Simulation summary

O7Ti2W (Cmmm) by r2SCAN+rVV10 -> theoretical density 4.95 g cm⁻³, energy relative to competing phases 225 meV atom⁻¹, atomization energy per atom 6.55 eV atom⁻¹